BaZn intermetallic (space group R-3m, rhombohedral) was studied in DFT (PBEsol), where its basal-plane ρ_e-ph at 300 K equals 32.42 μΩ cm, its c-axis electron-phonon resistivity at 300 K equals 93.41 μΩ cm, its total EPC strength λ equals 0.258 and its mean free path of electrons at 300 K equals 8.219 nm. Within r2SCAN meta-GGA, HfNb2Ti3N6 (space group P312) is found to have a basal-plane ρ_e-ph at 300 K of 49.24 μΩ cm, a c-axis electron-phonon resistivity at 300 K of 39.28 μΩ cm, a total EPC strength λ of 0.663 and a mean free path of electrons at 300 K of 2.659 nm. ordered TaW0.5Mo0.5 (space group P4mm, tetragonal) was studied in r2SCAN meta-GGA, where its basal-plane ρ_e-ph at 300 K equals 5.716 μΩ cm, its c-axis electron-phonon resistivity at 300 K equals 6.488 μΩ cm, its total EPC strength λ equals 0.300 and its mean free path of electrons at 300 K equals 13.38 nm. Within r2SCAN meta-GGA, the aluminum boride AlB (space group R-3m, rhombohedral) is found to have a basal-plane ρ_e-ph at 300 K of 3.629 μΩ cm, a c-axis electron-phonon resistivity at 300 K of 5.815 μΩ cm, a total EPC strength λ of 0.489 and a mean free path of electrons at 300 K of 20.36 nm.